Calculations on the cubic ThFe4Sb12(301) surface (No. 204) (spin polarisation off) with DFT-r2SCAN (remark: may be polar) yield a surface energy γ of 1.1 J/m2.
With DFT-r2SCAN, we obtain for the (110) surface of K2BiIrO6 (Fm-3m) a surface energy γ of 0.4 J/m2.
With DFT-PBEsol, we obtain for the (01-12) surface of Sr2Cu3Zn8Al6 (R-3m) a surface energy γ of 1.2 J/m2.
With r2SCAN+rVV10, we obtain for the (112) surface of CuAlTe2 (I-42d) (remark: may be polar) a surface energy γ of 0.6 J/m2.
Calculations on the cubic GeWO4(312) surface (No. 198) with r2SCAN+U (remark: perhaps lowered by a distortion) yield a surface energy γ of 0.3 J/m2.
With r2SCAN+D4, we obtain for the rhombohedral Bi3Sb4(02-27) surface (No. 166) a surface energy γ of 0.2 J/m2.
With DFT-r2SCAN, we obtain for the cubic VW3(310) surface (No. 223) a surface energy γ of 3.5 J/m2.
Calculations on the tetragonal HgBe3Te4(110) surface (No. 121) with r2SCAN+rVV10 yield a surface energy γ of 0.5 J/m2.
With DFT-r2SCAN, we obtain for the hexagonal Na2O2(11-20) surface (No. 189) a surface energy γ of 0.6 J/m2.
Calculations on the hexagonal Sc2WB6(30-32) surface (No. 191) with DFT-r2SCAN yield a surface energy γ of 2.8 J/m2.
Calculations on the (115) surface of Nb2Ni (Fmmm) (no spin) with DFT-r2SCAN yield a surface energy γ of 2.6 J/m2.
With r2SCAN+rVV10, we obtain for the (010) surface of B4O5N3H7 (P21) (remark: may be polar) a surface energy γ of 0.3 J/m2.